Task: estimate the HSE06 result for Mn on Hf's site in monoclinic HfO2 (space group P21/c) (net spin 4 μB at charge -1 and 5 μB at charge -2) (remark: the host also self-traps holes; such values missed their lab check).
Answer: free-to-bound emission linewidth at 0 K (hole capture in charge state -2) 0.50 eV